DFT results

| formula | case | method | remark | mean Ti–X distance (X = bonded atom) [Å] | shortest Ti–ligand distance [Å] | effective number of nearest neighbors around Ti | largest titanium shift from the ideal position [Å] | mean Sc–X distance (X = bonded atom) [Å] | shortest Sc–ligand distance [Å] |
|---|---|---|---|---|---|---|---|---|---|
| 24-formula-unit anatase TiO2 cell containing 2 Sc_Ti and 1 oxygen vacancy (V_O) | most stable configuration found, fully relaxed cell, orthorhombic Pmm2 | r2SCAN+rVV10 | not checked against measurements | 1.937 | 1.748 | 5.8 | 0.23 | 2.070 | 2.012 |